Calculated properties

Calculations on Ni4PtPd2Mn (space group P4/mmm) with SevenNet-0 (machine-learned potential) yield a compression modulus of 178 GPa. With SevenNet-l3i5 (machine-learned potential), we obtain for Cs3SO4H (space group P-43m) (on the lattice of Cs3SO4F) a compression modulus of 23 GPa. Calculations on Ni9PtFe2 (space group P4/mmm) with EAM (force field) yield a compression modulus of 176 GPa. With MACE-MPA-0 (machine-learned potential), we obtain for Pt3CuSi6 (space group R-3m) a compression modulus of 129 GPa. Calculations on AlCu2Pt (space group P4/mmm) with PBEsol yield a compression modulus of 184 GPa. Calculations on CrCsSb2S7 (space group C2) with SevenNet-l3i5 (machine-learned potential) yield a compression modulus of 10 GPa. Calculations on PtRh3Al (space group Imm2) with PBEsol yield a compression modulus of 253 GPa. With vdW-DF3-opt2, we obtain for Ba2AsH (space group P4/nmm) a compression modulus of 36 GPa. With PET-OMAD-S (machine-learned potential), we obtain for GaInCu2S4 (space group I-42m) a compression modulus of 78 GPa. With PET-OMat-S (machine-learned potential), we obtain for In3Ti5 (space group Cmmm) a compression modulus of 93 GPa. With PBEsol, we obtain for Sr2LuAsO6 (space group C2/m) (on the lattice of Sr2LuSbO6) a compression modulus of 106 GPa. Calculations on InFeLa3 (space group Pm-3m) with PET-OMat-S (machine-learned potential) yield a compression modulus of 37 GPa. With PET-OMat-S (machine-learned potential), we obtain for Co4NbGe6 (space group I-42m) a compression modulus of 140 GPa. Calculations on Ni2MgCl6 (space group C2/m) with rVV10 yield a compression modulus of 29 GPa. With MACE-MPA-0 (machine-learned potential), we obtain for Cd3Al2O6 (space group R3m) a compression modulus of 126 GPa. Calculations on K2AgCoCl6 (space group P-3m1) with PBEsol yield a compression modulus of 14 GPa.